Task: estimate the PBE+D3(BJ) result for GaInSe2 in P63mc, hexagonal.
Answer: a-axis length 3.892 angstrom, c lattice constant 16.41 angstrom, mass per unit volume 5.283 g cm⁻³, average nearest-neighbor distance ⟨dNN⟩ 2.571 angstrom and average interlayer spacing 8.206 angstrom

Task: estimate the GGA-PBE result for TeZn in I-4m2, tetragonal (-1.2% biaxial strain in the (001) plane).
Answer: a-axis length 4.318 angstrom and c lattice constant 6.258 angstrom

Experiment gives Ir (Fm-3m) a = 3.84 Å and a density of 22.41 g/cm³ (specific gravity relative to water).
Q: What does GGA-PBE give for face-centered cubic Ir?
A: The a-axis length is 3.872 angstrom, the mass per unit volume is 22.00 g cm⁻³, the average nearest-neighbor distance ⟨dNN⟩ is 2.738 angstrom and the minimum nearest-neighbour distance is 2.738 angstrom.

Task: estimate the GGA-PBEsol result for CaCdGeP2 in P63mc, hexagonal.
Answer: a-axis length 3.956 angstrom and c lattice constant 16.73 angstrom